* zinc-blende InP (F-43m), interstitial B: r²SCAN+rVV10 minimum B–P interatomic distance in charge state +3 1.94 angstrom, minimum B–P interatomic distance in charge state +1 1.73 angstrom, minimum B–P interatomic distance in charge state 0 1.78 angstrom
* Mo(NH<sub>3</sub>)(PF<sub>3</sub>)<sub>5</sub> adsorbate on the mixed molybdenum/nitrogen termination of beta-Mo<sub>2</sub>N(001): r²SCAN+rVV10//rev-vdW-DF2 (remark: the same calculation in rev-vdW-DF2 missed its lab check) reaction energy of formation from solid molybdenum and the gases HF, PH<sub>3</sub>, NH<sub>3</sub> and H<sub>2</sub> -12.23 eV
* bare RuAl(110) surface, Cl atom (bonded to Si, and to Ru of the surface) of intact adsorbed SiMe3Cl, 1.00 nm⁻² coverage: PBEsol ΔSCF on r²SCAN+rVV10 geometries (remark: its lab check passed, but had no case like this; at best metastable, as a reacted form is lower) Cl 2p3/2 core-level binding energy (CLBE, Fermi-level reference, aligned to one measured peak) 199.88 eV
* HNO<sub>3</sub>/α-cristobalite SiO<sub>2</sub>(101), single-silanol density 4.9 nm⁻², non-dissociative adsorption, θ = 0.61 nm⁻²: ωB97M-V//r²SCAN+rVV10 (remark: the same calculation in r2SCAN+rVV10 missed its lab check) ΔE<sub>ads</sub> (negative means binding) -0.71 eV
* surface-hydroxylated m-HfO<sub>2</sub>(-111) (2.3 OH_t and 2.3 OH_br per nm²), surface Hf atom (bonded to 6 O, and to C of the adsorbate; 1.6 Å below the adsorbate-free surface's top heavy atom) beside intact adsorbed (2,4-dimethylpentadienyl)(ethylcyclopentadienyl)ruthenium, 0.76 nm⁻² coverage: r²SCAN ΔSCF on r²SCAN+rVV10 geometries (remark: its lab check passed, but had no case like this; its calibration, in a metal, may not carry over; less sure for a transition metal in a compound) Hf 4f7/2 BE (vs. E<sub>vac</sub> of the adsorbate-free surface, one-point calibration to experiment) 21.48 eV
* beta-Si3N4 (P63/m), N on Si's site, charge -3, atom: N with 2 N at 1.48 to 1.62 Å and 1 Si at 1.89 Å, part of the defect: r2SCAN QTAIM atomic charge of N in the ground state -0.58 e
* RuF₅/AlH₃(N(CH₃)₃) thermal ALD process for Ru on Ru(0001), doses: 10 Pa for 2 s then 100 Pa for 10 s, with 5 s purges: a mean-field microkinetic model on optB88-vdW//rev-vdW-DF2 (worse than guessing on published processes) (remark: this model missed its lab check; some by-products' volatility is assumed; the cycles deposit an excess of the co-reactant's metal, off the film's composition, with solid C favoured; the co-reactant alone keeps depositing its own metal) net number of Ru atoms deposited per unit area per cycle at 400 °C 2.1 atoms/nm²
* a parallel bilayer of WS2 sliding from AbA BcB to AbA CaC stacking, sites lettered from the bottom, anions in capitals: r²SCAN+rVV10 (remark: not checked against measurements) shear domain wall energy (Frenkel-Kontorova model) 0.956 eV/nm, E<sub>DW</sub> (tensile wall, FK model) 1.533 eV/nm, Frenkel–Kontorova width of a tensile-type domain wall 7.26 nm
* Al at the coincidence interface of Cu(111) with bcc Ta(110), one solute atom per 0.78 nm², with Ta strained 3.1% and -2.7% to fit a 14:10 surface-cell match at 10.2° rotation: r2SCAN (remark: this method missed its lab check; an idealized interface, with no sites tried inside the Ta; the conductor would break within itself first) Rice-Wang change in work of separation per solute atom, solute on the Cu fracture surface (negative if embrittling) -0.05 eV, areal change in interface separation energy caused by the solute, solute left on the Cu surface -0.01 J/m²
* aqueous equilibrium [ZrF2(OH)2(H2O)2] + HF + H2O ⇌ [ZrF3(OH)(H2O)4]: PBE0-D3(BJ)/SMD//B3LYP-D4 with 12 explicit outer waters (remark: not checked against measurements, and ωB97M-V/SMD's mean absolute error on binding constants is 1.8 log units) decadic logarithm of K<sub>eq</sub> at 25 °C 2.0
* amorphous Al<sub>2</sub>O<sub>3</sub> with 7.2 OH per 100 Å² of surface, reaction O-H* + RuCpEt(CO)2 → O-RuEt(CO)2* + CpH (RuCpEt(CO)2 = dicarbonyl(cyclopentadienyl)(ethyl)ruthenium), 1.11 nm² supercell, gas pressure 10 Pa: transition-state theory on rev-vdW-DF2//r²SCAN+rVV10 (remark: this method missed its lab check on sticking probabilities; a higher saddle may lie on the way; one patch of a glass that a learned potential made; the slab has a lower form) decadic logarithm of the reverse reaction rate constant, k in s⁻¹, at 250 °C 9.2, log10 of the reactive sticking coefficient at 250 °C -10.5
* Re2N (P63/mmc), r2SCAN structure: r²SCAN + spin-orbit coupling G/A (ballistic) across (0001) 0.519 ×10¹⁵ S/m², G/A (ballistic) across (10-10) 0.685 ×10¹⁵ S/m², G/A (ballistic) across (11-20) 0.695 ×10¹⁵ S/m², G/A (ballistic) across (10-11) 0.701 ×10¹⁵ S/m²
* RuTi (Pm-3m), Co on Ti's site: RPBE on r²SCAN geometries (remark: not checked against measurements) dissolution energy of Co with elemental bulk Co and Ti as reference states 2.04 eV
* clean GaN (10-10) facet, reaction NH2N(CH3)2(g) → NH2* + N(CH3)2* (dissociative adsorption; NH2 goes to the N atom and N(CH3)2 to the Ga atom) at two top atoms that surface each other across a trough (bare Ga and bare N), 1.32 nm² surface cell: ωB97M-V//r²SCAN+rVV10 (remark: r2SCAN+rVV10 missed its lab check on barriers) barrier height referenced to the adsorbed state 3.15 eV, ΔE<sub>TS</sub> with reactants at infinite separation as reference 0.81 eV, ΔE‡_rev 2.47 eV
* zinc blende AlAs (F-43m, no. 216), Hf<sub>Al</sub> center, q = +1, n<sub>def</sub> = 1 × 10²⁰ cm⁻³, no scattering by free carriers: r²SCAN + T-matrix and Boltzmann transport (remark: this method missed its lab check on dopants that give free carriers) average phonon-defect scattering rate at 0.5 THz due to the mass difference only 0.070 ns⁻¹, average phonon-defect scattering rate at 1 THz due to the mass difference only 1.8 ns⁻¹, average phonon-defect scattering rate at 1.5 THz due to the mass difference only 25 ns⁻¹, average phonon-defect scattering rate at 2 THz due to the mass difference only 190 ns⁻¹, average phonon-defect scattering rate at 3 THz due to the mass difference only 47 ns⁻¹, average phonon-defect scattering rate at 4 THz due to the mass difference only 41 ns⁻¹
* gas-phase dissociation GeEtCl3⁺ → GeCl3 + C2H5⁺: ωB97M-V//ωB97X-D3(BJ) (remark: not checked against measurements) D(0 K) 1.09 eV